Calculated properties

Within HSE06 on r2SCAN geometries, P-4m2 Si$_{3}$Ge doped with 1.5×10²¹ cm⁻³ B (4.17% of the Si sites) (ordered alloy, periodic array of neutral dopants, site beside 4 Si, at the undoped r2SCAN lattice, site symmetry -42m, no spin-orbit coupling) (remark: not checked against measurements; another form is close in energy, and other methods may prefer it) is found to have a p/N$_{A}$ of 1.

the gas-phase reaction Ir(MeCp)(chd) + HF → IrF(chd) + MeCpH (chd: 1,3-cyclohexadiene) was studied in transition-state theory on ωB97M-V//PBE0-D3(BJ) (remark: not checked against measurements; the saddle lies below the separated products; the barrier from the reactants' complex may be much higher), where its lg(k′/s⁻¹) at 200 °C and 100 Pa coreactant partial pressure, pseudo-first-order equals -12.5, its lg(k′/s⁻¹) at 300 °C and 100 Pa coreactant partial pressure, pseudo-first-order equals -9.9 and its lg(k′/s⁻¹) at 400 °C and 100 Pa coreactant partial pressure, pseudo-first-order equals -8.0.

Within optB88-vdW//PBE0-D3(BJ), the gas-phase reaction SiI(CH3)3 → C2H6 + SiICH3 (remark: not checked against measurements) is found to have a heat of reaction, ΔH, at 298 K of 220.2 kJ mol⁻¹.

Within RPBE//r2SCAN+rVV10, the removal of one surface atom as NH3(g) on β-Si$_{3}$N$_{4}$(10$\bar{1}$0) with 4.5 HCl/nm² adsorbed on the bare surface (surface unit cell of 1.32 nm²) (remark: not checked against measurements; a rebuilt layer, which a real surface needn't reach; an upper bound) is found to have a lowest removal energy found among the sites, with any ligands supplied by the surface of 5.53 eV.

Within LDA, wurtzite AlN with Mg on 12.5% of the cation sites and Hf on 12.5% of the cation sites (stress-free, one quasi-random Al36Mg6Hf6N48 cell) (remark: the same calculation in r2SCAN+rVV10 missed its lab check) is found to have a high-frequency dielectric constant perpendicular to the c axis of 4.97 and an ε∞ (E ∥ c) of 5.30.

A free-standing 1.79 nm thick (100) film of NiSi (Pnma, #62) (slab of 28 atomic planes cleaved to leave Si 0.87 Å above the underlying Ni plane on each face, conduction along [001] at 300 K) was studied in r²SCAN (remark: not checked against measurements), where its Sharvin conductance per unit width with E$_{F}$ shifted by -0.2 eV equals 6.80 G₀/nm, its Sharvin conductance per unit width with E$_{F}$ shifted by -0.1 eV equals 8.05 G₀/nm, its Sharvin conductance per unit width with E$_{F}$ shifted by +0.1 eV equals 8.47 G₀/nm and its Sharvin conductance per unit width with E$_{F}$ shifted by +0.2 eV equals 7.75 G₀/nm.

Within r2SCAN+rVV10, wurtzite-structure GaN containing 8.33 at.% zinc and 8.33 at.% zirconium relative to total cations ((0001) epitaxial film, -2% biaxial strain, alloy modeled by one Ga$_{40}$Zn$_{4}$Zr$_{4}$N$_{48}$ SQS) (remark: not checked against measurements) is found to have a static dielectric tensor component ε$_{11}$ = ε$_{22}$ at constant strain (3 ∥ c) of 9.98 and a static relative permittivity ε$_{r}$ along c at constant strain of 12.13.

Within LAK on r2SCAN geometries, an In atom (bonded to 6 O; 3.31 Å from the defect) at an O vacancy holding one H (charge +1; as H on metal; the missing O was bonded to 3 In; nearest metals In at 1.9 Å, In at 2.2 Å, In at 2.8 Å, In at 3.3 Å and In at 3.6 Å) in amorphous phase of In-Ga-Zn-O with 10:1:1 cation stoichiometry (remark: such values missed their lab check, which had only other elements; a learned potential made the glass) is found to have a C_Q(¹¹⁵In) of 178 MHz.

Within harmonic transition-state theory on r2SCAN+rVV10//rev-vdW-DF2, the elementary step *Al(CH$_{3}$)$_{2}$ + *RhCl(CO)$_{2}$ → *Al(CH$_{3}$)$_{2}$Cl + *Rh(CO)$_{2}$ on the Rh(111) surface (remark: the same calculation in rev-vdW-DF2 missed its lab check on barriers; the slab's lower magnetic state isn't used) is found to have a log10(k$_{f}$/s⁻¹) at 200 °C, per site at unit coverages of 7.5, a log10(k$_{f}$/s⁻¹) at 300 °C, per site at unit coverages of 8.5, a log10(k$_{f}$/s⁻¹) at 400 °C, per site at unit coverages of 9.1 and a log10 of the reverse reaction rate per site in s⁻¹ at unit coverages and 300 °C of 8.9.

an O vacancy in amorphous In-Zn oxide (In:Zn = 5:1) (174-atom sample no. 1) was studied in HISS + transition-state theory with r2SCAN prefactors (remark: a learned potential made the glass; not checked against measurements), where its log10 of the defect diffusion coefficient in cm²/s for charge state +2 at 100 °C equals -17.0, its log10 of the defect diffusion coefficient in cm²/s for charge state +2 at 200 °C equals -13.8, its log10 of the defect diffusion coefficient in cm²/s for charge state +2 at 300 °C equals -11.6 and its log10 of the defect diffusion coefficient in cm²/s for charge state +2 at 400 °C equals -10.2.

Within ωB97M-V//ωB97X-D3(BJ), the gas-phase dissociative ionization e⁻ + SiF3(StBu) → SiF2(StBu)⁺ + F + 2 e⁻ (remark: not checked against measurements) is found to have a thermochemical threshold E$_{th}$(0 K) of 13.94 eV.

Within r2SCAN-D4//ωB97X-D3(BJ), the homogeneous gas reaction in which TaF$_{5}$ and Al(CH$_{3}$)$_{3}$ swap ligands to yield Ta(CH$_{3}$)F$_{4}$ and Al(CH$_{3}$)$_{2}$F (remark: not checked against measurements) is found to have a reaction enthalpy ΔH$_{r}$ (298 K) of -31.9 kJ mol⁻¹.

Within r²SCAN, an In atom (neighbours O at 2.11, 2.13, 2.14, 2.17 and 2.30 Å; nearest metal Ga at 3.04 Å) in amorphous phase of In-Ga-Zn-O with 2:2:1 cation stoichiometry (pristine structure from quench run 8) (remark: not checked against measurements; a learned potential made the glass) is found to have an initial-state contribution to the In 1s binding energy shift from the average over In atoms in the defect-free film of 0.54 eV.

the Cd + Re system (two neutral atoms in free space) (lowest-energy electronic solution found, vs. two non-interacting atoms) was studied in scalar-relativistic LDA (remark: not checked against measurements; lacks spin-orbit coupling, which matters here), where its interaction energy at a separation of 1.1 Å equals 167.7 eV, its interaction energy at a separation of 1.2 Å equals 108.4 eV, its interaction energy at a separation of 1.3 Å equals 71.05 eV, its interaction energy at a separation of 1.4 Å equals 47.16 eV, its interaction energy at a separation of 1.5 Å equals 31.66 eV and its interaction energy at a separation of 1.6 Å equals 21.04 eV.

Beryllium replacing magnesium (Be$_\text{Mg}$) in rock-salt MgO (growth conditions chosen to minimise the dopant's formation energy, chemical potentials of -0.01 eV (Be) and 0 eV (Mg) referenced to the elements) was studied in r2SCAN with HSE06 band edges + a polaron self-interaction correction (remark: not checked against measurements), where its formation energy E$_{f}$ of the defect with charge +1 for a Fermi level at the top of the valence band equals 0.78 eV.

Within GGA-PBEsol, TiO$_{2}$ (rutile) ((111) film at -2% biaxial strain, space group Cm, the ideal rutile cell's axes a ≤ b, single domain at 0 K and fixed strain) (remark: the same calculation in r2SCAN+rVV10 missed its lab check; functionals disagree on whether it's polar; seems to include a switch that may be irreversible; the cell is polar, so this may be a frozen ferroelectric's response; its symmetry isn't settled; undoped rutile TiO2 comes out much too soft) is found to have a ΔD/(ε$_{0}$ ΔE) normal to the film between E = ±1 MV/cm of 326, an induced polarization along the film normal at E = 1 MV/cm (stiffer bias polarity) of 18.50 μC/cm² and a volumetric energy storage density (ESD) at 1 MV/cm across the film thickness in the stiffer bias polarity of 7.18 J/cm³.